At the LAK on r²SCAN geometries level, an O atom (bonded to 2 In and 1 Ga at 1.89 to 2.10 Å) in a-In–Ga–Zn–O with cation ratio In:Ga:Zn = 4:1:1 (defect-free, quenched sample 6) (remark: such values missed their lab check; a learned potential made the glass) shows a quadrupole coupling C_Q of ¹⁷O of 2.21 MHz.
At the LAK on r²SCAN geometries level, an O atom (bonded to 2 In, 1 Ga and 1 Zn; 3.19 Å from the defect) at an O vacancy holding one H (charge +1; as H on metal; the missing O was bonded to 1 In and 2 Ga; nearest metals Ga at 1.9 Å, Ga at 2.2 Å, In at 2.8 Å, In at 3.4 Å and In at 3.5 Å) in a-In–Ga–Zn–O with cation ratio In:Ga:Zn = 3:1:1 (remark: such values missed their lab check; a learned potential made the glass) shows a quadrupole coupling C_Q of ¹⁷O of 3.13 MHz.
According to LAK on r²SCAN geometries, an O atom (bonded to 2 Ga; to 3 Ga without the defect; 1.52 Å from the defect) at interstitial H (charge +1; as a hydroxyl; nearest metals Ga at 2.3 Å, Ga at 2.3 Å, Ga at 2.5 Å, Ga at 2.5 Å and Ga at 3.1 Å) in amorphous Ga2O3 (remark: such values missed their lab check; a learned potential made the glass) has a quadrupole coupling C_Q of ¹⁷O of -5.14 MHz.
At the r2SCAN level, an O atom (bonded to 2 Ga and 2 Zn; to 2 Ga and 1 Zn without the defect; 3.09 Å from the defect) at interstitial H (charge -1; as a hydroxyl; nearest metals Ga at 2.3 Å, Zn at 2.6 Å, Zn at 2.7 Å, Ga at 2.7 Å and Ga at 3.4 Å) in amorphous Ga-Zn-O with Ga:Zn = 1:5 (remark: such values missed their lab check; a learned potential made the glass; metals trap two of the electrons, and in HSE06 such forms are almost never as stable as charge +1; the sign means little, as η is near 1) shows a quadrupole coupling C_Q of ¹⁷O of 4.16 MHz and a field-gradient asymmetry η of 0.92.
According to LAK on r²SCAN geometries, an O atom (of a hydroxyl; neighbours Zn at 1.95 Å (which has 4 O), Zn at 1.97 Å (4 O), Zn at 2.03 Å (4 O); H at 1.028 Å; 1.03 Å from the defect) at interstitial H (charge +1; as a hydroxyl; nearest metals Zn at 2.3 Å, Zn at 2.4 Å, Zn at 2.6 Å, Zn at 2.6 Å and Zn at 2.6 Å) in amorphous In-Zn oxide (In:Zn = 1:2) (remark: such values missed their lab check; a learned potential made the glass) has a quadrupole coupling C_Q of ¹⁷O of -3.60 MHz and a field-gradient asymmetry η of 0.67.
At the LAK on r²SCAN geometries level, an O atom (bonded to 3 Ga; 3.62 Å from the defect) at an O vacancy with one H 3.4 Å away (charge +1; as H on metal; the missing O was bonded to 2 Ga and 1 Zn; the metals nearest to the vacant site are Ga at 1.7 Å, Ga at 2.0 Å, Zn at 2.1 Å, Ga at 3.3 Å and Zn at 3.4 Å) in amorphous Ga-Zn oxide (Ga:Zn = 2:1) (remark: such values missed their lab check; a learned potential made the glass) shows a quadrupole coupling C_Q of ¹⁷O of 4.40 MHz.
At the HSE06 on r²SCAN geometries level, an O atom (bonded to 2 In and 2 Zn; 2.96 Å from the defect) at an O vacancy holding two H (charge 0; as two H on metals; the missing O was bonded to 1 In and 2 Zn; nearest metals Zn at 1.9 Å, In at 2.1 Å, Zn at 2.1 Å, Zn at 2.8 Å and Zn at 3.0 Å) in a-In–Ga–Zn–O with cation ratio In:Ga:Zn = 5:1:6 (remark: such values missed their lab check; a learned potential made the glass; includes a lasting rearrangement of the glass) shows a quadrupole coupling C_Q of ¹⁷O of 4.39 MHz.
According to LAK on r²SCAN geometries, an O atom (bonded to 1 In and 2 Ga at 1.82 to 2.22 Å) in amorphous In-Ga-O with In:Ga = 1:2 (defect-free, quenched sample 6) (remark: such values missed their lab check; a learned potential made the glass) has a quadrupole coupling C_Q of ¹⁷O of 4.64 MHz.
According to HSE06 on r²SCAN geometries, an O atom (bonded to 2 In and 1 Ga; to 2 In and 2 Ga without the defect; 2.75 Å from the defect) at an O vacancy holding two H (charge 0; as two H on metals; the missing O was bonded to 3 Ga; nearest metals Ga at 2.1 Å, Ga at 2.3 Å, Ga at 2.9 Å, Zn at 3.0 Å and Ga at 3.2 Å) in a-In–Ga–Zn–O with cation ratio In:Ga:Zn = 1:4:1 (remark: such values missed their lab check; a learned potential made the glass; includes a lasting rearrangement of the glass) has a quadrupole coupling C_Q of ¹⁷O of 5.26 MHz.
According to HSE06 on r²SCAN geometries, an O atom (neighbours Zn at 1.92 Å (which has 4 O), Zn at 1.93 Å (4 O), In at 2.06 Å (5 O), Zn at 2.32 Å (4 O); 3.52 Å from the defect) at an O vacancy (charge +2; the missing O was bonded to 2 In and 1 Zn; nearest metals In at 2.4 Å, In at 2.4 Å, Zn at 2.7 Å, Zn at 3.0 Å and Zn at 3.4 Å) in amorphous In-Zn-O with In:Zn = 1:3 (remark: such values missed their lab check; a learned potential made the glass) has a quadrupole coupling C_Q of ¹⁷O of 2.58 MHz and a field-gradient asymmetry η of 0.77.
At the r2SCAN level, an O atom (bonded to 3 Ga; to 4 Ga without the defect; 3.06 Å from the defect) at interstitial H (charge -1; as a hydroxyl; nearest metals Ga at 2.3 Å, Ga at 2.5 Å, Ga at 2.6 Å, Zn at 2.7 Å and Ga at 2.9 Å) in amorphous Ga-Zn-O with Ga:Zn = 5:1 (remark: such values missed their lab check; a learned potential made the glass; metals trap two of the electrons) shows a quadrupole coupling C_Q of ¹⁷O of -5.28 MHz and a field-gradient asymmetry η of 0.69.
At the LAK on r²SCAN geometries level, an O atom (bonded to 1 In and 2 Ga at 1.87 to 2.29 Å) in amorphous In-Ga-Zn oxide (In:Ga:Zn = 2:3:1) (defect-free, quenched sample 5) (remark: such values missed their lab check; a learned potential made the glass) shows a quadrupole coupling C_Q of ¹⁷O of 5.31 MHz.
According to LAK on r²SCAN geometries, an O atom (bonded to 1 In and 2 Ga; 2.78 Å from the defect) at an O vacancy (charge 0; the missing O was bonded to 1 In and 2 Ga; nearest metals Ga at 1.4 Å, In at 1.7 Å, Ga at 2.6 Å, Ga at 3.5 Å and Ga at 3.5 Å) in amorphous In-Ga-O with In:Ga = 1:5 (remark: such values missed their lab check; a learned potential made the glass; includes a lasting rearrangement of the glass) has a quadrupole coupling C_Q of ¹⁷O of 5.23 MHz.
According to LAK on r²SCAN geometries, an O atom (neighbours Ga at 1.86 Å (which has 5 O), Zn at 2.08 Å (5 O), In at 2.25 Å (5 O); 3.36 Å from the defect) at an O vacancy with one H 3.2 Å away (charge -1; as H on metal; the missing O was bonded to 3 In and 1 Ga; the metals nearest to the vacant site are Zn at 1.4 Å, In at 1.8 Å, In at 2.3 Å, Ga at 3.0 Å and Ga at 3.5 Å) in amorphous InGaZnO4 with a low mass density of 5.53 g cm⁻³ (remark: such values missed their lab check; a learned potential made the glass; metals trap two of the electrons, and in HSE06 such forms are almost never as stable as charge +1; includes a lasting rearrangement of the glass) has a quadrupole coupling C_Q of ¹⁷O of 4.88 MHz and a field-gradient asymmetry η of 0.80.
According to LAK on r²SCAN geometries, an O atom (bonded to 4 In; 3.00 Å from the defect) at an O vacancy holding one H (charge -1; as H on metal; the missing O was bonded to 3 In; nearest metals In at 1.9 Å, In at 2.0 Å, In at 3.4 Å, In at 3.5 Å and Zn at 3.5 Å) in amorphous In-Zn-O with In:Zn = 5:1 (remark: such values missed their lab check; a learned potential made the glass; it may ionize in a larger cell; metals trap two of the electrons, and in HSE06 such forms are almost never as stable as charge +1) has a quadrupole coupling C_Q of ¹⁷O of -2.40 MHz.
At the LAK on r²SCAN geometries level, an O atom (bonded to 3 In; 3.49 Å from the defect) at interstitial H (charge +1; as a hydroxyl; nearest metals In at 2.7 Å, In at 2.7 Å, In at 2.7 Å, In at 3.2 Å and In at 3.8 Å) in amorphous In2O3 (a-In2O3) (remark: such values missed their lab check; a learned potential made the glass; the structure isn't a minimum in HSE06) shows a quadrupole coupling C_Q of ¹⁷O of 5.90 MHz.
According to LAK on r²SCAN geometries, an O atom (bonded to 3 Ga; 3.12 Å from the defect) at interstitial H (charge +1; as a hydroxyl; nearest metals Ga at 2.4 Å, In at 2.6 Å, In at 2.6 Å, In at 2.7 Å and In at 2.9 Å) in amorphous In-Ga-O with In:Ga = 1:1 (remark: such values missed their lab check; a learned potential made the glass) has a quadrupole coupling C_Q of ¹⁷O of 4.66 MHz.
According to LAK on r²SCAN geometries, an O atom (bonded to 2 Ga and 1 Zn; 3.62 Å from the defect) at interstitial H (charge +1; as a hydroxyl; nearest metals Ga at 2.3 Å, Zn at 2.4 Å, Zn at 2.5 Å, Zn at 2.7 Å and Ga at 2.9 Å) in a-In–Ga–Zn–O with cation ratio In:Ga:Zn = 1:3:2 (remark: such values missed their lab check; a learned potential made the glass; includes a lasting rearrangement of the glass) has a quadrupole coupling C_Q of ¹⁷O of 4.68 MHz.
According to r²SCAN with semicore states, an O atom (bonded to 1 Ga and 2 Zn at 1.80 to 1.97 Å) in amorphous Ga-Zn-O with Ga:Zn = 1:1 (defect-free, quenched sample 8) (remark: such values missed their lab check; a learned potential made the glass) has a quadrupole coupling C_Q of ¹⁷O of 4.85 MHz.
At the r2SCAN level, an O atom (bonded to 3 In; 3.48 Å from the defect) at an O vacancy holding one H (charge -1; as H on metal; the missing O was bonded to 2 In and 1 Ga; nearest metals Ga at 1.9 Å, In at 2.2 Å, In at 2.3 Å, In at 3.0 Å and In at 3.6 Å) in amorphous In-Ga-O with In:Ga = 2:1 (remark: such values missed their lab check; a learned potential made the glass; it may ionize in a larger cell; metals trap two of the electrons, and in HSE06 such forms are almost never as stable as charge +1; includes a lasting rearrangement of the glass) shows a quadrupole coupling C_Q of ¹⁷O of 3.96 MHz and a field-gradient asymmetry η of 0.72.
According to HSE06 on r²SCAN geometries, an O atom (bonded to 2 In and 1 Ga; 2.86 Å from the defect) at an O vacancy (charge +2; the missing O was bonded to 3 In; nearest metals In at 2.5 Å, In at 2.6 Å, In at 2.9 Å, Ga at 3.1 Å and In at 3.2 Å) in amorphous In-Ga-O with In:Ga = 3:1 (remark: such values missed their lab check; a learned potential made the glass; includes a lasting rearrangement of the glass) has a quadrupole coupling C_Q of ¹⁷O of 6.57 MHz.
At the r2SCAN level, an O atom (bonded to 4 In; 3.98 Å from the defect) at interstitial H (charge -1; as a hydroxyl; nearest metals Zn at 2.4 Å, In at 2.6 Å, In at 2.7 Å, Zn at 2.8 Å and In at 2.9 Å) in amorphous In-Zn-O with In:Zn = 2:1 (remark: such values missed their lab check; a learned potential made the glass; it may ionize in a larger cell; metals trap two of the electrons, and in HSE06 such forms are almost never as stable as charge +1; includes a lasting rearrangement of the glass) shows a quadrupole coupling C_Q of ¹⁷O of 2.07 MHz and a field-gradient asymmetry η of 0.76.
At the r²SCAN with semicore states level, an O atom (bonded to 1 In, 1 Ga and 1 Zn at 1.95 to 2.15 Å) in a-In–Ga–Zn–O with cation ratio In:Ga:Zn = 3:2:1 (defect-free, quenched sample 4) (remark: such values missed their lab check; a learned potential made the glass) shows a quadrupole coupling C_Q of ¹⁷O of 3.45 MHz.
According to r2SCAN, an O atom (bonded to 2 In, 1 Ga and 1 Zn; 3.37 Å from the defect) at an O vacancy (charge +2; the missing O was bonded to 3 In and 1 Zn; nearest metals Zn at 2.0 Å, In at 2.2 Å, In at 2.6 Å, Zn at 2.8 Å and In at 3.2 Å) in a-In–Ga–Zn–O with cation ratio In:Ga:Zn = 2:1:2 (remark: such values missed their lab check; a learned potential made the glass; the sign means little, as η is near 1) has a quadrupole coupling C_Q of ¹⁷O of -3.47 MHz and a field-gradient asymmetry η of 0.96.
At the LAK on r²SCAN geometries level, an O atom (bonded to 1 In and 3 Zn; 3.15 Å from the defect) at an O vacancy holding one H (charge -1; as H on metal; the missing O was bonded to 2 In and 2 Zn; nearest metals Zn at 1.8 Å, Zn at 1.9 Å, In at 2.4 Å, In at 3.1 Å and Zn at 3.5 Å) in a-In–Ga–Zn–O with cation ratio In:Ga:Zn = 2:1:3 (remark: such values missed their lab check; a learned potential made the glass; the structure isn't a minimum in HSE06; it may ionize in a larger cell; metals trap two of the electrons, and in HSE06 such forms are almost never as stable as charge +1) shows a quadrupole coupling C_Q of ¹⁷O of -1.95 MHz.
According to LAK on r²SCAN geometries, an O atom (bonded to 1 In, 1 Ga and 1 Zn; 3.03 Å from the defect) at an O vacancy with one H 2.3 Å away (charge -1; as H on metal; the missing O was bonded to 3 In and 1 Ga; the metals nearest to the vacant site are Ga at 1.8 Å, In at 2.1 Å, In at 2.3 Å, In at 2.7 Å and Zn at 3.0 Å) in a-In–Ga–Zn–O with cation ratio In:Ga:Zn = 3:1:2 (remark: such values missed their lab check; a learned potential made the glass; the structure isn't a minimum in HSE06; it may ionize in a larger cell; metals trap two of the electrons, and in HSE06 such forms are almost never as stable as charge +1) has a quadrupole coupling C_Q of ¹⁷O of 4.74 MHz.
At the HSE06 on r²SCAN geometries level, an O atom (bonded to 1 In and 3 Zn; 3.03 Å from the defect) at interstitial H (charge -1; as H on metal; nearest metals Zn at 1.7 Å, Zn at 1.7 Å, Zn at 1.9 Å, Zn at 3.1 Å and Zn at 3.2 Å) in amorphous In-Zn oxide (In:Zn = 1:5) (remark: such values missed their lab check; a learned potential made the glass; usually not the lowest form at this charge) shows a quadrupole coupling C_Q of ¹⁷O of 1.79 MHz.
According to r2SCAN, an O atom (bonded to 1 Ga and 2 Zn; 3.65 Å from the defect) at interstitial H (charge -1; as a hydroxyl; nearest metals Zn at 2.3 Å, Zn at 2.5 Å, Ga at 2.6 Å, Ga at 2.6 Å and Zn at 2.7 Å) in a-In–Ga–Zn–O with cation ratio In:Ga:Zn = 1:3:6 (remark: such values missed their lab check; a learned potential made the glass; it may ionize in a larger cell; metals trap two of the electrons, and in HSE06 such forms are almost never as stable as charge +1) has a quadrupole coupling C_Q of ¹⁷O of 4.75 MHz and a field-gradient asymmetry η of 0.38.
According to LAK on r²SCAN geometries, an O atom (bonded to 2 In and 1 Ga at 1.84 to 2.15 Å) in a-In–Ga–Zn–O with cation ratio In:Ga:Zn = 1:1:2 (defect-free, quenched sample 8) (remark: such values missed their lab check; a learned potential made the glass) has a quadrupole coupling C_Q of ¹⁷O of 4.10 MHz.